Calculated properties

TiCuGeAs (No. 129) was studied in r2SCAN, where its ρλ along the worst axis equals 57.1 ×10⁻¹⁶ Ω m². Within r2SCAN, Ba5YO6 (No. 12) is found to have a ρλ along the worst axis of 63.2 ×10⁻¹⁶ Ω m². Within r2SCAN, TiRh3 (No. 194) is found to have a ρλ along the worst axis of 9.86 ×10⁻¹⁶ Ω m². Sm3Ru2Ge2 (Pbcm) was studied in r2SCAN, where its ρλ along the worst axis equals 79.3 ×10⁻¹⁶ Ω m². Within r2SCAN, CaCuGa5 (No. 123) is found to have a ρλ along the worst axis of 14.7 ×10⁻¹⁶ Ω m². Within r2SCAN, AgAu2Zn4 (P21/m) is found to have a ρλ along the worst axis of 17.5 ×10⁻¹⁶ Ω m². Within r2SCAN, TaPd8Au2 (No. 12) is found to have a ρλ along the worst axis of 30.2 ×10⁻¹⁶ Ω m². Ba5PdAu2N (Cmc21) was studied in r2SCAN, where its ρλ along the worst axis equals 105 ×10⁻¹⁶ Ω m². Within r2SCAN, Ti3TaFe (C2/m) is found to have a ρλ along the worst axis of 28.2 ×10⁻¹⁶ Ω m². Eu2Ni2Al3 (C2/m) was studied in r2SCAN, where its ρλ along the worst axis equals 22.1 ×10⁻¹⁶ Ω m² and its spin polarisation of the current equals -16 %. Within r2SCAN+rVV10, Y2Sc3Sb2 (No. 12) is found to have a ρλ along the worst axis of 136 ×10⁻¹⁶ Ω m². Within r2SCAN, Ca2LaAl (No. 99) is found to have a ρλ along the worst axis of 58.7 ×10⁻¹⁶ Ω m². Within r2SCAN, Hf2Nb3Si4 (No. 14) is found to have a ρλ along the worst axis of 26.2 ×10⁻¹⁶ Ω m². LaYTe2 (R3m) was studied in r2SCAN+rVV10, where its ρλ along the worst axis equals 60.4 ×10⁻¹⁶ Ω m². Within r2SCAN, ZrNiAl2 (No. 63) is found to have a ρλ along the worst axis of 22.4 ×10⁻¹⁶ Ω m². Within r2SCAN, Yb(NH2)2 (No. 141) is found to have a ρλ along the worst axis of 87.0 ×10⁻¹⁶ Ω m² and a spin polarisation of the current of 60 %. Within r2SCAN+rVV10, Ge2SbSe3 (No. 11) is found to have a ρλ along the worst axis of 282 ×10⁻¹⁶ Ω m². MgGa6Al2 (C2/c) was studied in r2SCAN, where its ρλ along the worst axis equals 21.7 ×10⁻¹⁶ Ω m². Within r2SCAN, EuPd2P2 (No. 139) is found to have a ρλ along the worst axis of 18.4 ×10⁻¹⁶ Ω m². TaMnCoIr (Pmmm) was studied in r2SCAN, where its ρλ along the worst axis equals 18.9 ×10⁻¹⁶ Ω m² and its spin polarisation of the current equals 54 %. Rb3ThPu2S6 (C2/m) was studied in r2SCAN+rVV10, where its ρλ along the worst axis equals 423 ×10⁻¹⁶ Ω m² and its spin polarisation of the current equals 100 %. Within r2SCAN, Ca2Pd4GaSb3 (No. 115) is found to have a ρλ along the worst axis of 18.8 ×10⁻¹⁶ Ω m². Within r2SCAN, V9GaGeSi (No. 25) is found to have a ρλ along the worst axis of 17.8 ×10⁻¹⁶ Ω m² and a spin polarisation of the current of -11 %. Fe3Pt (No. 63) was studied in r2SCAN, where its ρλ along the worst axis equals 11.1 ×10⁻¹⁶ Ω m² and its spin polarisation of the current equals 68 %.